Computed values

According to r2SCAN, C$_3$Ge$_2$N$_3$Zr$_8$ (P$\bar{3}$m1, #164) has an average DOS within approximately ±0.4 eV of the Fermi level of 0.293 states/eV per atom.
According to PBEsol, TlSe-type GaInSe$_2$ has an average DOS within approximately ±0.4 eV of the Fermi level of 0.126 states/eV per atom.
At the PBEsol level, Li on the Cu site (Li$_{\mathrm{Cu}}$) (site 2 of 3) in Ca$_2$Cu$_4$Ga$_3$Mg (C222, #21) (sublattice concentration 1/12) shows an average DOS within approximately ±0.4 eV of the Fermi level of 0.473 states/eV per atom.
At the r2SCAN+rVV10 level, a neutral Cu-on-Ni antisite defect (Cu$_{\mathrm{Ni}}$) in CuNi$_2$Ti (P4/mmm, #123) (32 atoms/cell) shows an average DOS within approximately ±0.4 eV of the Fermi level of 0.503 states/eV per atom.
According to r2SCAN, Ni on the Ti site (Ni$_{\mathrm{Ti}}$) in Si$_2$Ti (P3$_2$12, #153) (sublattice concentration 1/9) has an average DOS within approximately ±0.4 eV of the Fermi level of 0.378 states/eV per atom.
According to r2SCAN+SOC, the neutral Al vacancy (V$_{\mathrm{Al}}$) in Al$_3$Hf$_2$Rh (R$\bar{3}$m, #166) (24 atoms/cell) has an average DOS within approximately ±0.4 eV of the Fermi level of 0.714 states/eV per atom.
According to LDA, Ca3Ir2Zn3 (Cmcm) has an average DOS within approximately ±0.4 eV of the Fermi level of 0.395 states/eV per atom.
According to r2SCAN, N on the P site (N$_{\mathrm{P}}$) in P$_2$SSc$_6$Te$_3$ (P$\bar{1}$, #2) (sublattice concentration 1/6) has an average DOS within approximately ±0.4 eV of the Fermi level of 0.422 states/eV per atom.
At the vdW-DF2 level, In on the Ga site (In$_{\mathrm{Ga}}$) (3-fold site) in Ga$_5$NSr$_6$ (R$\bar{3}$c, #167) (sublattice concentration 1/10) shows an average DOS within approximately ±0.4 eV of the Fermi level of 0.431 states/eV per atom.
At the HSE06 level, a neutral Sn-on-Ti antisite defect (Sn$_{\mathrm{Ti}}$) in NbSnTiZn (Pmmm, #47) (32 atoms/cell) shows an average DOS within approximately ±0.4 eV of the Fermi level of 0.362 states/eV per atom.
At the PBEsol level, Al$_4$LaPd$_2$Si (P4/nmm, #129) shows an average DOS within approximately ±0.4 eV of the Fermi level of 0.362 states/eV per atom.
At the HSE06 level, Pd on the Pt site (Pd$_{\mathrm{Pt}}$) (site 2 of 3) in Cu$_3$Pt$_5$ (R$\bar{3}$m, #166) (20% Pd doping) shows an average DOS within approximately ±0.4 eV of the Fermi level of 0.448 states/eV per atom.
According to PBEsol, Sc on the Hf site (Sc$_{\mathrm{Hf}}$) (next to 2 Au, 6 Hf and 5 Zn) in AuHf$_4$Zn$_3$ (Pmm2, #25) (sublattice concentration 1/16) has an average DOS within approximately ±0.4 eV of the Fermi level of 0.880 states/eV per atom.
At the r2SCAN+SOC level, the neutral Pd vacancy (V$_{\mathrm{Pd}}$) in Ga$_3$PdSr$_3$ (P$\bar{1}$, #2) (28 atoms/cell) shows an average DOS within approximately ±0.4 eV of the Fermi level of 0.660 states/eV per atom.
At the r2SCAN level, Ga on the Au site (Ga$_{\mathrm{Au}}$) (7-fold site) in Au$_4$SbSn$_2$ (P2$_1$/m, #11) (sublattice concentration 1/16) shows an average DOS within approximately ±0.4 eV of the Fermi level of 0.421 states/eV per atom.
According to r2SCAN+rVV10, S on the Se site (S$_{\mathrm{Se}}$) (site 3 of 3) in MoNbSe$_3$Te (P$\bar{3}$m1, #164) (sublattice concentration 1/18) has an average DOS within approximately ±0.4 eV of the Fermi level of 0.425 states/eV per atom.